1. gaseous IrMeF3, name: trifluoro(methyl)iridium: G0W0@ωB97X-D3(BJ)//ωB97X-D3(BJ) (remark: not checked against measurements; a ground state's spin is unsure) binding energy of occupied level 25, counted from the highest, with levels of like energy grouped 35.0 eV, binding energy of occupied level 26, counted from the highest, with levels of like energy grouped 35.9 eV, binding energy of occupied level 27, counted from the highest, with levels of like energy grouped 36.8 eV
2. gaseous Ir(iPr-amd)(CO)2, name: dicarbonyl(N,N'-diisopropylacetamidinato)iridium: G0W0@ωB97X-D3(BJ)//ωB97X-D3(BJ) (remark: not checked against measurements) binding energy of occupied level 25, counted from the highest, with levels of like energy grouped 17.1 eV, binding energy of occupied level 26, counted from the highest, with levels of like energy grouped 17.7 eV, binding energy of occupied level 27, counted from the highest, with levels of like energy grouped 18.5 eV, binding energy of occupied level 28, counted from the highest, with levels of like energy grouped 18.9 eV, binding energy of occupied level 29, counted from the highest, with levels of like energy grouped 18.9 eV, binding energy of occupied level 30, counted from the highest, with levels of like energy grouped 20.4 eV
3. gaseous Ir(thd)(CO)2, name: dicarbonyl(2,2,6,6-tetramethyl-3,5-heptanedionato)iridium: G0W0@ωB97X-D3(BJ)//ωB97X-D3(BJ) (remark: not checked against measurements) binding energy of occupied level 25, counted from the highest, with levels of like energy grouped 16.9 eV, binding energy of occupied level 26, counted from the highest, with levels of like energy grouped 17.1 eV, binding energy of occupied level 27, counted from the highest, with levels of like energy grouped 17.7 eV, binding energy of occupied level 28, counted from the highest, with levels of like energy grouped 17.9 eV, binding energy of occupied level 29, counted from the highest, with levels of like energy grouped 18.7 eV, binding energy of occupied level 30, counted from the highest, with levels of like energy grouped 19.2 eV
4. gaseous Ru(EtCp)(CO)2, name: dicarbonyl(ethylcyclopentadienyl)ruthenium: G0W0@ωB97X-D3(BJ)//ωB97X-D3(BJ) (remark: not checked against measurements) binding energy of occupied level 25, counted from the highest, with levels of like energy grouped 18.3 eV, binding energy of occupied level 26, counted from the highest, with levels of like energy grouped 18.4 eV, binding energy of occupied level 27, counted from the highest, with levels of like energy grouped 20.7 eV, binding energy of occupied level 28, counted from the highest, with levels of like energy grouped 22.8 eV, binding energy of occupied level 29, counted from the highest, with levels of like energy grouped 24.9 eV, binding energy of occupied level 30, counted from the highest, with levels of like energy grouped 27.4 eV
5. gaseous IrCp(CO)(thf), name: carbonyl(cyclopentadienyl)(tetrahydrofuran)iridium: G0W0@ωB97X-D3(BJ)//ωB97X-D3(BJ) (remark: not checked against measurements) binding energy of occupied level 25, counted from the highest, with levels of like energy grouped 25.5 eV, binding energy of occupied level 26, counted from the highest, with levels of like energy grouped 26.8 eV, binding energy of occupied level 27, counted from the highest, with levels of like energy grouped 32.5 eV, binding energy of occupied level 28, counted from the highest, with levels of like energy grouped 32.8 eV
6. gaseous Rh(C5Me5)(cod), name: (1,5-cyclooctadiene)(pentamethylcyclopentadienyl)rhodium: G0W0@ωB97X-D3(BJ)//ωB97X-D3(BJ) (remark: not checked against measurements) binding energy of occupied level 25, counted from the highest, with levels of like energy grouped 17.6 eV, binding energy of occupied level 26, counted from the highest, with levels of like energy grouped 19.0 eV, binding energy of occupied level 27, counted from the highest, with levels of like energy grouped 19.9 eV, binding energy of occupied level 28, counted from the highest, with levels of like energy grouped 20.9 eV, binding energy of occupied level 29, counted from the highest, with levels of like energy grouped 21.5 eV, binding energy of occupied level 30, counted from the highest, with levels of like energy grouped 22.7 eV